elementary step CHCHCCHCCH* + O* → CHCHCCHCC* + OH* on Ir(100) by harmonic transition-state theory on optB88-vdW//rev-vdW-DF2 (remark: the same calculation in rev-vdW-DF2 missed its lab check on barriers) => 200 °C forward rate constant per site at unit coverages, log10(k/s⁻¹) 1.5, 300 °C forward rate constant per site at unit coverages, log10(k/s⁻¹) 3.5, 400 °C forward rate constant per site at unit coverages, log10(k/s⁻¹) 5.0, 300 °C reverse rate constant per site at unit coverages, log10(k/s⁻¹) 5.2
SiH$_{3}$CH$_{3}$* → CH$_{3}$* + SiH$_{3}$* on the Co/Si-terminated CoSi(100) surface with 20.5 preadsorbed Co atoms/nm², 1.17 nm² cell by harmonic transition-state theory on r²SCAN+rVV10//rev-vdW-DF2 (remark: the same calculation in rev-vdW-DF2 missed its lab check on clean surfaces' barriers; the energy of spin polarization is rev-vdW-DF2's; the path may rise further; only an estimate, as no saddle converged; the slab's lower magnetic state isn't used; further bonds break past the saddle) => log10 of the reactive sticking coefficient at 300 °C 0.0
V_Ge near the interface of HfO$_{2}$ over SiO$_{2}$ on Si$_{0.75}$Ge$_{0.25}$(001) biaxially strained to Si, 7.3 Å into the Si0.75Ge0.25 from interface 4, the lower (001) face of Si0.75Ge0.25 against SiO2, at a site bonded to 1 Ge + 3 Si by HSE (remark: one site in one model; one charge is only metastable; a nearby site is lower; a lower state of another sort isn't counted; the defect moves or rebonds away from this site; not converged with the cell's size; this method missed its lab check) => Fermi level position above the Si$_{0.75}$Ge$_{0.25}$ VBM where the stable charge state changes between +1 and 0 -0.04 eV, E$_{C}$ − E$_{t}$ (+1/0, Si$_{0.75}$Ge$_{0.25}$) 0.95 eV, thermodynamic transition level ε(+1/0) relative to the valence band maximum of amorphous HfO$_{2}$ 3.44 eV, (+1/0) charge transition level below the CBM of amorphous HfO$_{2}$ 2.12 eV, thermodynamic transition level ε(+1/0) relative to the valence band maximum of amorphous SiO$_{2}$ 4.01 eV, (+1/0) charge transition level below the CBM of amorphous SiO$_{2}$ 3.47 eV
adsorbate-free Al(111) surface, ordered monolayer of the phosphonic acid C10H6F17O3P (R-PO(OH)2 → RPO3* + H2, R = 1H,1H,2H,2H-perfluorodecyl), 2.42 molecules per nm², 1 per cell by rev-vdW-DF2 => N$_{gauche}$ in the tails 0 per cell, average number of bonds to the surface 3 per molecule, mean d(O_mol–Al_surf) 1.86 Å
InMe3 adsorbed on bare tetragonal W2N(001), of the β-Mo2N type, coverage 0.68 per nm², reacted: split into InCH3 (on W) and 2 × CH3 (on W), 2 In-C bonds opened by rev-vdW-DF2 (remark: the same calculation in r2SCAN+rVV10 missed its lab check; the surface is metastable, as it has a lower form) => reactive chemisorption energy, gas-phase reference (negative = exothermic) -3.61 eV
4H-SiC, fluorine-carbon pair (F$_\text{C}$–C$_\text{Si}$), 4H polytype, charge 0, spin 1/2, on the hexagonal site of Si and the quasi-cubic site of C, about Cs symmetry, nucleus: Si with 4 C at 1.88 to 1.90 Å, 2.64 Å from the atom with the most spin, mean of 2 alike by PBEsol on HSE06 geometries (remark: the isotropic part lacks core polarization) => isotropic hyperfine interaction with the ²⁹Si nucleus -56.2 MHz, anisotropic ²⁹Si hyperfine constant b (A∥ = a + 2b) -2.87 MHz
amorphous HfO$_{2}$ with 6.7 F atoms/nm², C atom (bonded to 3 H and N; one of 8 alike) of intact adsorbed Hf(NMe2)4, coverage 0.84 per nm² by PBEsol ΔSCF on r²SCAN+rVV10 geometries (remark: not checked against measurements; one small patch, and a learned potential made the glass; the surface is metastable, as it has a lower form) => carbon 1s core-electron binding-energy shift relative to C bonded to 3 H and N in gaseous Hf(NMe2)4, averaged over 8 such atoms 0.60 eV
(2×1)-reconstructed Si(100) surface with each dimer atom capped by a single F, etch step (*Si)2(*SiF)SiF + CF2(g) → (*Si)(*SiF)SiF-CF2-*Si (CF2 inserting into the Si-Si back bond), 1.18 nm² cell by HSE06-D3(BJ)//r²SCAN+rVV10 (remark: its k-points omit Γ, so the gap may be too wide) => theoretical band gap of the thin slab before the reaction step, including surface states 1.88 eV, slab HOMO energy vs. vacuum before the reaction step -7.13 eV, lowest unoccupied level of the slab relative to the vacuum level before reaction -5.25 eV, theoretical thin-slab band gap including surface states at the transition state 1.72 eV, theoretical thin-slab energy gap with the products still on the surface, taking surface states into account 2.02 eV
bare RuAl(110), ordered monolayer of the thiol C8H18S (R-SH → RS* + ½ H2, R = octyl), 3.19 molecules per nm², 2 per cell by BEEF-vdW on rev-vdW-DF2 geometries (remark: this kind of calculation missed its lab check; r2SCAN+rVV10's magnetism here may be an artefact; such changes were mostly too negative) => ΔΦ -0.94 eV
NbN (Fm-3m), in compression along [110], other stresses relaxed by r²SCAN (remark: not checked against measurements; in r2SCAN the structure is unstable, or nearly so, even before it's strained; earlier instabilities weren't tested) => theoretical compressive strength at the first true-stress peak 15.1 GPa, compressive engineering strain at peak stress 6 %, ideal strength to Young's modulus ratio 0.068
Cu in place of one Ru atom 4.4 Å below the Ru(10-11) surface by RPBE on rescaled rev-vdW-DF2 geometries (remark: the same calculation in rev-vdW-DF2 missed its lab check on pure metals) => E$_{sub}$ (Cu replacing Ru, solid Cu and Ru as references) 0.84 eV
adsorbate-free Rh(111) surface, ordered monolayer of the phosphonic acid C10H6F17O3P (R-PO(OH)2 → RPO3* + H2, R = 1H,1H,2H,2H-perfluorodecyl), 3.22 molecules per nm², 2 per cell by rev-vdW-DF2 (remark: this kind of calculation missed its lab check; such changes were mostly too negative) => ΔΦ 1.05 eV